Computed values

a free-standing (101) film of 5 cation layers cut from tetragonal (P42/nmc) HfO2, indexed on a 3.6 × 3.6 × 5.2 Å cell, at +1.5% biaxial strain, bare by r2SCAN+rVV10 (remark: not checked against measurements; it may have no barrier to the lower form; only metastable) => surface stress along the cell's 7.24 Å edge (positive if tensile) 2.42 N/m, surface stress perpendicular to the cell's 7.24 Å edge (positive if tensile) 2.27 N/m, magnitude of the shear surface stress along the cell's 7.24 Å edge 1.42 N/m